DFT results

With r2SCAN with semicore states, we obtain for an O atom (bonded to 3 Ga at 1.80 to 2.17 Å) in amorphous gallium zinc oxide with an atomic Ga:Zn ratio of 2:1 (quenched, defect-free, sample ID 1) (remark: such values missed their lab check; a learned potential made the glass) a ¹⁷O QCC (C_Q) of 5.37 MHz.